Calculated properties

Compound	Symmetry	Case	Method	Remark	Result
AgP<sub>3</sub>O<sub>8</sub>	No. 12	-	mBEEF	doubtful	hole mass (harmonic mean over directions) 5.741 m_e
W<sub>3</sub>NbS<sub>6</sub>Te<sub>2</sub>	No. 8	neutral S vacancy defect (VS) (site 2 of 6), 24 atoms per supercell, pure elements as reference	MS0	doubtful: it includes the strain energy of another functional's geometry	formation energy 3.17 eV